First-principles data

crystal & space group & case & functional & remark & result \\
\hline
Fe & Im-3m & under [110] uniaxial tensile stress & DFT (PBEsol) & - & volume strain ε_V in tension at ε = 1% 0.4 %; volume strain ε_V in tension at ε = 2.5% 1.2 %; volume strain ε_V in tension at ε = 5% 2.6 %; volume strain ε_V in tension at ε = 7.5% 4.1 %; volume strain ε_V in tension at ε = 10% 5.7 %; volume strain ε_V in tension at ε = 12.5% 7.4 % \\
ZnO & P6_3mc & wurtzite-type, compressed along [2-1-10] with transverse and shear stresses relaxed to zero & DFT (r2SCAN) & past the first instability in r2SCAN & ΔV/V_0 at a compressive strain of 26% -15.2 %; ΔV/V_0 at a compressive strain of 28% -16.8 %; ΔV/V_0 at a compressive strain of 30% -18.4 % \\
TiAl & P4/mmm & L1₀, (001)[110] shear, other stresses relaxed & DFT (r2SCAN) & run without spin, though a magnetic state lies lower at the highest stress & volumetric strain at a shear strain of 1.4% 0.0 %; volumetric strain at a shear strain of 3.5% 0.1 %; volumetric strain at a shear strain of 7% 0.5 %; volumetric strain at a shear strain of 10.5% 1.0 %; volumetric strain at a shear strain of 14% 1.7 %; volumetric strain at a shear strain of 17.5% 2.6 % \\
Mo & Im-3m & ordered substitutional alloy with Ge occupying 1/16 of the Mo sites, neutral Mo15Ge supercell, space group Pm-3m, uniaxial tension along [100], transverse stresses relaxed & DFT (r2SCAN) & - & volume strain ε_V in tension at ε = 1% 0.4 %; volume strain ε_V in tension at ε = 2.5% 1.1 %; volume strain ε_V in tension at ε = 5% 2.1 %; volume strain ε_V in tension at ε = 7.5% 3.1 %; volume strain ε_V in tension at ε = 10% 3.9 %; volume strain ε_V in tension at ε = 12.5% 4.4 % \\
VN & Fm-3m & sheared along [110] on (001), cell otherwise free to relax & DFT (r2SCAN) & in r2SCAN the structure is unstable, or nearly so, even before it's strained; run without spin, though a magnetic state lies lower at the highest stress & volumetric strain at a shear strain of 1.4% 0.0 %; volumetric strain at a shear strain of 3.5% 0.0 %; volumetric strain at a shear strain of 7% 0.0 %; volumetric strain at a shear strain of 10.5% 0.0 %; volumetric strain at a shear strain of 14% 0.0 %; volumetric strain at a shear strain of 17.5% 0.0 % \\
GeTe & R3m & polar rhombohedral structure, uniaxial tension along [10-1-1], other stresses relaxed & DFT (r2SCAN) & - & volume strain ε_V in tension at ε = 7.5% 6.1 %; volume strain ε_V in tension at ε = 8.8% 7.0 %; volume strain ε_V in tension at ε = 10% 8.0 %; volume strain ε_V in tension at ε = 12.5% 9.8 % \\
InAs & F-43m & [111] tensile test at a constant confining pressure of 8 GPa, other stresses relaxed, stress and strain measured from the hydrostatically compressed state & DFT (r2SCAN) & - & volume strain ε_V in tension at ε = 15% 6.5 %; volume strain ε_V in tension at ε = 17.5% 7.8 %; volume strain ε_V in tension at ε = 20% 9.1 %; volume strain ε_V in tension at ε = 22.5% 10.0 %; volume strain ε_V in tension at ε = 25% 10.1 %; volume strain ε_V in tension at ε = 27.5% 10.5 % \\
ZnS & F-43m & under [100] uniaxial tensile stress & DFT (r2SCAN) & - & volume strain ε_V in tension at ε = 30% 11.9 % \\
CuBe & Pm-3m & sheared along [-1-11] on (112), cell otherwise free to relax & DFT (r2SCAN) & - & volumetric strain at a shear strain of 1.4% 0.0 %; volumetric strain at a shear strain of 3.5% 0.0 %; volumetric strain at a shear strain of 7% 0.2 %; volumetric strain at a shear strain of 10.5% 0.3 %; volumetric strain at a shear strain of 12.2% 0.4 %; volumetric strain at a shear strain of 14% 0.5 % \\
GaAs & F-43m & ordered substitutional alloy with Cd occupying 1/8 of the Ga sites, charge-neutral Ga7CdAs8 cell with F-43m symmetry, sheared on the (111) plane in the [11-2] direction, remaining stresses relaxed to zero & DFT (r2SCAN) & - & volumetric strain at a shear strain of 42% -4.7 %; volumetric strain at a shear strain of 45.5% -5.6 % \\
Ni2Si & Pnma & structure type Co2Si, lattice parameters b < a < c, [001] tensile test under uniaxial stress conditions & DFT (r2SCAN) & - & volume strain ε_V in tension at ε = 15% 4.8 %; volume strain ε_V in tension at ε = 17.5% 5.6 %; volume strain ε_V in tension at ε = 18.3% 6.0 %; volume strain ε_V in tension at ε = 18.8% 6.0 %; volume strain ε_V in tension at ε = 19.1% 5.9 % \\
SrF2 & Fm-3m & fluorite-type structure, in tension along [100], other stresses relaxed & DFT (r2SCAN) & past the first instability in r2SCAN & volume strain ε_V in tension at ε = 17.5% 9.3 %; volume strain ε_V in tension at ε = 20% 11.1 %; volume strain ε_V in tension at ε = 22.5% 13.0 %; volume strain ε_V in tension at ε = 25% 15.1 %; volume strain ε_V in tension at ε = 27.5% 17.1 %; volume strain ε_V in tension at ε = 30% 19.5 % \\
NbN & Fm-3m & stretched along [111] with all other stress components relaxed to a constant 2 GPa hydrostatic tension, stress and strain in excess of their hydrostatic values & DFT (r2SCAN) & in r2SCAN the structure is unstable, or nearly so, even before it's strained & volume strain ε_V in tension at ε = 30% 10.6 %; volume strain ε_V in tension at ε = 32.5% 12.1 %; volume strain ε_V in tension at ε = 35% 13.8 %; volume strain ε_V in tension at ε = 37.5% 15.7 %; volume strain ε_V in tension at ε = 40% 17.6 %; volume strain ε_V in tension at ε = 42.5% 19.4 % \\
In2O3 & Ia-3 & C-type structure, [11-1] shear on the (011) plane, all other stress components zero & DFT (r2SCAN) & - & volumetric strain at a shear strain of 1.4% 0.0 %; volumetric strain at a shear strain of 3.5% 0.0 %; volumetric strain at a shear strain of 7% -0.1 %; volumetric strain at a shear strain of 10.5% -0.2 %; volumetric strain at a shear strain of 14% -0.3 %; volumetric strain at a shear strain of 17.5% -0.4 % \\
Ru2Al3 & I4/mmm & Os2Al3 structure, under uniaxial tensile stress along [110] & DFT (r2SCAN) & past the first instability in r2SCAN & volume strain ε_V in tension at ε = 10% 6.1 %; volume strain ε_V in tension at ε = 12.5% 7.8 %; volume strain ε_V in tension at ε = 15% 9.7 %; volume strain ε_V in tension at ε = 17.5% 11.5 %; volume strain ε_V in tension at ε = 20% 13.4 %; volume strain ε_V in tension at ε = 22.5% 15.4 % \\
PtAl2 & Fm-3m & fluorite structure, uniaxial compression along [110], other stress components relaxed & DFT (r2SCAN) & past the first instability in r2SCAN & ΔV/V_0 at a compressive strain of 6% -1.1 %; ΔV/V_0 at a compressive strain of 7% -1.3 %; ΔV/V_0 at a compressive strain of 7.5% -1.3 %; ΔV/V_0 at a compressive strain of 8% -1.4 % \\
GaP & F-43m & sheared along [1-10] on (111), cell otherwise free to relax & DFT (r2SCAN) & - & volumetric strain at a shear strain of 21% -0.8 %; volumetric strain at a shear strain of 24.5% -1.2 %; volumetric strain at a shear strain of 28% -1.8 %; volumetric strain at a shear strain of 31.5% -2.5 %; volumetric strain at a shear strain of 35% -3.4 %; volumetric strain at a shear strain of 38.5% -4.3 % \\
PtSi & Pnma & structure type MnP, lattice parameters b < a < c, [100] tensile test under uniaxial stress conditions & DFT (r2SCAN) & in r2SCAN the structure is unstable, or nearly so, even before it's strained & volume strain ε_V in tension at ε = 12.5% 5.2 %; volume strain ε_V in tension at ε = 13.8% 5.9 %; volume strain ε_V in tension at ε = 15% 6.6 % \\
Ru & P63/mmc & ordered alloy with V on 1 of 16 Ru sites, neutral Ru15V cell of symmetry P-6m2, in tension along [0001], other stresses relaxed & DFT (r2SCAN) & - & volume strain ε_V in tension at ε = 1% 0.5 %; volume strain ε_V in tension at ε = 2.5% 1.4 %; volume strain ε_V in tension at ε = 5% 3.0 %; volume strain ε_V in tension at ε = 7.5% 4.6 %; volume strain ε_V in tension at ε = 8.8% 5.4 %; volume strain ε_V in tension at ε = 10% 6.2 % \\
RuAl & Pm-3m & under [210] uniaxial tensile stress & DFT (r2SCAN) & past the first instability in r2SCAN & volume strain ε_V in tension at ε = 17.5% 8.4 %; volume strain ε_V in tension at ε = 19.1% 9.0 %; volume strain ε_V in tension at ε = 19.7% 9.3 %; volume strain ε_V in tension at ε = 20% 9.4 %; volume strain ε_V in tension at ε = 20.6% 9.4 %; volume strain ε_V in tension at ε = 21.2% 8.2 % \\
Ga2O3 & R-3c & α-Al2O3 structure type, shear plane (0001), shear direction [1-100], other σ_ij = 0 & DFT (r2SCAN) & - & volumetric strain at a shear strain of 15.8% 2.2 %; volumetric strain at a shear strain of 17.5% 2.8 %; volumetric strain at a shear strain of 21% 4.3 %; volumetric strain at a shear strain of 24.5% 5.9 %; volumetric strain at a shear strain of 28% 7.8 % \\
BeTe & F-43m & sheared along [-1-12] on (111), cell otherwise free to relax & DFT (r2SCAN) & - & volumetric strain at a shear strain of 1.4% 0.0 %; volumetric strain at a shear strain of 3.5% 0.0 %; volumetric strain at a shear strain of 7% 0.0 %; volumetric strain at a shear strain of 10.5% 0.1 %; volumetric strain at a shear strain of 14% 0.2 %; volumetric strain at a shear strain of 17.5% 0.3 % \\
ScN & Fm-3m & in shear on (110) along [1-10], other stresses relaxed & DFT (r2SCAN) & - & volumetric strain at a shear strain of 1.4% 0.0 %; volumetric strain at a shear strain of 3.5% 0.2 % \\
ZrN & Fm-3m & under [210] uniaxial tensile stress & DFT (r2SCAN) & - & volume strain ε_V in tension at ε = 15% 8.1 %; volume strain ε_V in tension at ε = 17.5% 9.6 %; volume strain ε_V in tension at ε = 20% 11.2 % \\